DFT results

optB88-vdW//r2SCAN+rVV10 predicts that the reaction [C4H9S]* + Zr(NMe2)4 → NMe2* + [C4H9S]Zr(NMe2)3 (Zr(NMe2)4 = tetrakis(dimethylamido)zirconium) at a full inhibitor layer of butanethiol (bound by BuSH → C4H9S* + ½ H2; 5.6 per nm²), less one molecule per cell, on bare TiN(100) (1.78 nm² cell) (remark: not checked against measurements; a higher saddle may lie on the way; from a constrained structure, not a true saddle; the reference layer relaxed to a lower form) has a TS energy relative to separated reactants of 2.55 eV.
r2SCAN+rVV10 predicts that the reaction O-[C6H15Si]* + Ru(EtCp)2 → O-Ru(EtCp)* + [C6H15Si]EtCp (Ru(EtCp)2 = bis(ethylcyclopentadienyl)ruthenium) at a full inhibitor layer of butyl(dimethylamino)dimethylsilane (bound by SiMe2(nBu)(NMe2) + H* → SiC6H15* + C2H7N; 0.7 per nm²) on amorphous SiO₂ with a methylated surface, used as a model of SiOCH, having 2.8 Si-CH₃ and 1.4 OH per square nanometer (1.45 nm² supercell) (remark: not checked against measurements; a higher saddle may lie on the way; from a constrained structure, not a true saddle; one patch of a glass that a learned potential made; the slab may have a lower form) has a TS energy relative to separated reactants of 3.08 eV and an activation energy from the adsorbed state of 3.78 eV.
optB88-vdW//r2SCAN+rVV10 predicts that the reaction Ru(tmm)(CO)3 → Ru(CO)3* + tmm* (Ru(tmm)(CO)3 = tricarbonyl(trimethylenemethane)ruthenium) at a full inhibitor layer of 2,2,6,6-tetramethyl-3,5-heptanedione (enol) (bound by Hthd → C11H19O2* + ½ H2; 1.3 per nm²) on clean Cu(111) (1.48 nm² supercell) (remark: not checked against measurements; from a constrained structure, not a true saddle; the inhibitors move aside, over an unknown barrier; the top may be a constrained point on the way into the layer) has a TS energy relative to separated reactants of 0.70 eV and an E_TS(inhibited) − E_TS(uninhibited), each at its best site of 0.80 eV.
rev-vdW-DF2//r2SCAN+rVV10 predicts that the reaction N-H* + Ru(EtCp)2 → N-Ru(EtCp)* + EtCpH (Ru(EtCp)2 = bis(ethylcyclopentadienyl)ruthenium) at a full inhibitor layer of dichlorodimethylsilane (bound by SiMe2Cl2 + H* → SiC2H6Cl* + HCl; 2.6 per nm²) on amorphous Si3N4 with 4.3 NH2 and 4.3 NH per nm² (1.16 nm² cell) (remark: not checked against measurements; a higher saddle may lie on the way; an unconfirmed saddle; its edge-sharing tetrahedra may be unusually reactive; one patch of a glass that a learned potential made; the slab has a lower form) has a TS energy relative to separated reactants of 3.41 eV, an activation energy from the adsorbed state of 4.16 eV and an E_TS(inhibited) − E_TS(uninhibited), each at its best site of 1.78 eV.
rev-vdW-DF2 on r2SCAN+rVV10 geometries gives the reaction Si-O + NH3 → Si-NH2 + H-O of one molecule with one Si-O bond in porous OSG (SiCOH) with CH3/Si = 2/3 (Si₂₇C₁₈O₄₅H₅₄ cell) (averaged over 3 representative bonds) (remark: barely checked against measurements; the glass is a bond-switching model; probably about 0.2 eV too low, to judge by coupled cluster on molecules) an E_TS (vs. free gas + empty glass) of 1.49 eV and an activation energy E_a from the lowest-energy pre-reaction state at the bond of 1.59 eV.
rev-vdW-DF2//r2SCAN+rVV10 gives the reaction HfCp(NMe2)3 → C11H22HfN3* + H* (by C-H scission; HfCp(NMe2)3 = (cyclopentadienyl)tris(dimethylamido)hafnium) at a full inhibitor layer of methanethiol (bound by MeSH → CH3S* + ½ H2; 8.1 per nm²) on bare W(110) (1.48 nm² cell) (remark: not checked against measurements) a TS energy relative to separated reactants of 2.98 eV, an activation energy from the adsorbed state of 3.60 eV and an E_TS(inhibited) − E_TS(uninhibited), each at its best site of 5.64 eV.
optB88-vdW//r2SCAN+rVV10 predicts that the reaction O-H* + MoF6 → O-MoF5* + HF at a full inhibitor layer of butylphosphonic acid (bound by BuPO3H2 + OH* → PC4H10O3* + H2O; 5.4 per nm²), less one molecule per cell, on a-Al₂O₃ (7.2 OH/nm²) (1.11 nm² supercell) (remark: not checked against measurements; one patch of a glass that a learned potential made; the reference layer relaxed to a lower form; the slab has a lower form) has a TS energy relative to separated reactants of 0.23 eV, an activation energy from the adsorbed state of 1.12 eV, an E_TS(inhibited) − E_TS(uninhibited), each at its best site of 1.16 eV, an E(adsorbed products) − E(separated reactants) of -0.79 eV and a reaction energy including product desorption, relative to the separated reactants of -0.38 eV.
optB88-vdW//r2SCAN+rVV10 predicts that the reaction O-H* + Hf(OtBu)4 → O-Hf(OtBu)3* + tBuOH (Hf(OtBu)4 = tetrakis(tert-butoxo)hafnium) on Cu₂O(100) with a bridging OH density of 5.6 nm⁻², as a model of the native oxide on Cu (1.43 nm² supercell) (remark: r2SCAN+rVV10 missed its lab check on barriers; crowded by its periodic images) has a TS energy relative to separated reactants of -1.10 eV.
r2SCAN on r2SCAN+rVV10 geometries gives the reaction P-O + NH3 → P-NH2 + H-O of one molecule with one P-O bond in phosphosilicate glass with one P to eight Si (modelled as Si32P4O74) (lowest found in a search over such bonds) (remark: barely checked against measurements; the glass is a bond-switching model; probably about 0.2 eV too low, to judge by coupled cluster on molecules; a higher saddle may lie on the way) an E_TS (vs. free gas + empty glass) of 1.28 eV.
r2SCAN+rVV10 gives the reaction Hf(MeCp)2Me(OMe) → Hf(MeCp)2Me* + OMe* (Hf(MeCp)2Me(OMe) = methoxo(methyl)bis(methylcyclopentadienyl)hafnium) on clean Mo(110) (1.12 nm² supercell) (remark: this method missed its lab check on barriers; a higher saddle may lie on the way; crowded by its periodic images) a TS energy relative to separated reactants of -2.16 eV.
optB88-vdW//r2SCAN+rVV10 gives the reaction O-H* + Ru(tmm)(CO)3 → O-Ru(CO)3(tmm·H)* (Ru(tmm)(CO)3 = tricarbonyl(trimethylenemethane)ruthenium) at a full inhibitor layer of bis(dimethylamino)dimethylsilane (bound by SiMe2(NMe2)2 + H* → SiC4H12N* + C2H7N; 2.3 per nm²), less one molecule per cell, on hydroxylated monoclinic ZrO₂(-111) with 4.5 bridging OH nm⁻² (1.33 nm² supercell) (remark: not checked against measurements) a TS energy relative to separated reactants of 0.13 eV, an activation energy from the adsorbed state of 1.24 eV, an E_TS(inhibited) − E_TS(uninhibited), each at its best site of 0.00 eV and an E(adsorbed products) − E(separated reactants) of -0.51 eV.
r2SCAN+rVV10 predicts that the reaction O-H* + HfCp2Me2 → O-Hf(C5H5)Me2* + CpH (HfCp2Me2 = bis(cyclopentadienyl)dimethylhafnium) at a full inhibitor layer of butanethiol (bound by BuSH + OH* → C4H9S* + H2O; 3.3 per nm²), less one molecule per cell, on a-HfO₂ (6.7 OH/nm²) (1.19 nm² supercell) (remark: not checked against measurements; one patch of a glass that a learned potential made) has a TS energy relative to separated reactants of 0.36 eV, an activation energy from the adsorbed state of 1.17 eV, an E_TS(inhibited) − E_TS(uninhibited), each at its best site of 0.39 eV, an E(adsorbed products) − E(separated reactants) of -0.70 eV and a reaction energy including product desorption, relative to the separated reactants of -0.31 eV.
PBE0-D3(BJ) on r2SCAN+rVV10 geometries predicts that the reaction Si-H + HF → Si-F + H2 of one molecule with one Si-H bond in Si-rich hydrogenated amorphous silicon nitride (a-SiN:H, 13 at.% H, Si₅₂N₅₆H₁₆ supercell) (averaged over 3 representative bonds) (remark: barely checked against measurements; the glass is a bond-switching model; probably about 0.2 eV too low, to judge by coupled cluster on molecules) has an E_TS (vs. free gas + empty glass) of 1.34 eV and an activation energy E_a from the lowest-energy pre-reaction state at the bond of 1.62 eV.
optB88-vdW//r2SCAN+rVV10 gives the reaction O-H* + MoO2Cl2 → O-MoO2Cl* + HCl at a full inhibitor layer of butanethiol (bound by BuSH + OH* → C4H9S* + H2O; 2.7 per nm²), less one molecule per cell, on a-TiO₂ (4.1 OH/nm²) (1.46 nm² supercell) (remark: not checked against measurements; one patch of a glass that a learned potential made) a TS energy relative to separated reactants of -0.32 eV, an activation energy from the adsorbed state of 1.14 eV, an E_TS(inhibited) − E_TS(uninhibited), each at its best site of 0.46 eV, an E(adsorbed products) − E(separated reactants) of -0.61 eV and a reaction energy including product desorption, relative to the separated reactants of -0.34 eV.
PBE0-D3(BJ) on r2SCAN+rVV10 geometries predicts that the reaction Si-N + H2S → Si-SH + H-N of one molecule with one Si-N bond in amorphous silicon nitride with 20 at.% incorporated H (SiN:H, simulated as Si₄₄N₆₂H₂₆) (at one 1.79 Å bond picked for a low transition state, with the attacked Si bonded to 1 H and 3 N, and the leaving N to 1 H and 2 Si at angles of 119° and 126° to the bond) (remark: barely checked against measurements; the glass is a bond-switching model; probably about 0.2 eV too low, to judge by coupled cluster on molecules; includes a lasting rearrangement of the glass) has an E_TS (vs. free gas + empty glass) of 0.27 eV.
r2SCAN+rVV10 predicts that the reaction Ga-O + H2 → Ga-H + H-O of one molecule with one Ga-O bond in non-crystalline InGaZnO₄ (at one 1.86 Å bond picked as typical, with the attacked Ga bonded to 4 O, and the leaving O to 2 Ga, 1 Zn and 1 In at angles of 83°, 98° and 116° to the bond) (remark: barely checked against measurements; a learned potential made the glass; other bonds change too; probably about 0.2 eV too low, to judge by coupled cluster on molecules; the search is unsure in glasses with a metal; reducing the cations instead may be far more favourable; the attacked bond doesn't fully break) has an E_TS (vs. free gas + empty glass) of 2.08 eV and an activation energy E_a from the lowest-energy pre-reaction state at the bond of 1.17 eV.
rev-vdW-DF2 on r2SCAN+rVV10 geometries gives the reaction Si-Si + H2 → Si-H + H-Si of one molecule with one Si-Si bond in a-SiC:H (42 at.% H, Si₄₀C₄₄H₆₀) (at one 2.4 Å bond selected for low transition-state energy, attacked Si coordinated by 3 C and 1 Si, leaving Si by 3 C and 1 Si, its other bonds at 96°, 101° and 118° to the breaking bond) (remark: barely checked against measurements; the glass is a bond-switching model; other bonds change too; probably about 0.2 eV too low, to judge by coupled cluster on molecules; the highest of 2 saddles) an E_TS (vs. free gas + empty glass) of 1.99 eV and an activation energy E_a from the lowest-energy pre-reaction state at the bond of 2.11 eV.
r2SCAN+rVV10 gives the reaction Hf(OtBu)4 → C16H35HfO4* + H* (by C-H scission; Hf(OtBu)4 = tetrakis(tert-butoxo)hafnium) at a full inhibitor layer of pyridine (bound by pyridine → pyridine*; 2.5 per nm²), less one molecule per cell, on bare Ru(0001) (1.57 nm² cell) (remark: not checked against measurements) a TS energy relative to separated reactants of -0.51 eV, an activation energy from the adsorbed state of 0.65 eV, an E_TS(inhibited) − E_TS(uninhibited), each at its best site of 1.81 eV and an E(adsorbed products) − E(separated reactants) of -1.47 eV.
rev-vdW-DF2 on r2SCAN+rVV10 geometries gives the reaction Si-C + CH3OH → Si-OCH3 + H-C of one molecule with one Si-C bond in hydrogenated amorphous silicon carbonitride (SiCN:H) with 39% H (modelled as Si36N22C28H54) (at one 1.92 Å bond picked for a low transition state, with the attacked Si bonded to 2 N and 2 C, and the leaving C to 1 H and 3 Si at angles of 93°, 102° and 146° to the bond) (remark: barely checked against measurements; the glass is a bond-switching model; probably about 0.2 eV too low, to judge by coupled cluster on molecules) an E_TS (vs. free gas + empty glass) of 0.42 eV and an activation energy E_a from the lowest-energy pre-reaction state at the bond of 1.00 eV.